At the PET-OMat-S (machine-learned potential) level, trigonal AlBN2 [P3m1] (-1.5% biaxial strain in the (0001) plane) shows a volume of 8.1 Å³/atom.

At the r²SCAN level, Cu2InGaO4 [C2/m] (at 2.5 GPa) shows a calculated band gap of 0.90 eV.

According to PBEsol+U, rhombohedral Sc2BiLaO6 [R32] has a calculated smallest direct gap of 1.828 eV.

At the GGA-PBEsol level, BaCaCr2O6 [P4/mmm] (-1% biaxial strain in the (001) plane) (remark: not the ground state) shows a density of states within about 0.2 eV of the Fermi level of 0.736 states/eV per atom, a spin polarisation near the Fermi level of 82.65 % and a mean in-plane stress, positive in tension of -1.819 GPa.